First-principles data

We ran r2SCAN on cubic CrAl12(001) surface in Im-3 (11.2 Å slab) (remark: doubtful: a missing or small moment may come from starting with too little spin, or none) and found that its surface energy γ is 1.27 J/m2.
When the neutral V(Pb) defect (site 2 of 4) in orthorhombic ordered Pb2SnS1.5Se1.5 in Pmm2 (24-atom host supercell, chemical potentials taken from the elemental phases) is calculated with MS1, the ΔEf is 1.25 eV.
We ran AK13 on the Co(Li) defect in rhombohedral LiSc2NbO6 in R3 (1 out of 4) and found that its theoretical largest energy gap near the Fermi level is 2.086 eV and its theoretical electronic gap between occupied and empty levels is 0.768 eV.
When alpha-Ta is calculated with PBEsol, the unit-cell edge length a is 3.281 angstrom. Experiment gives it a = 3.296 Å (bcc).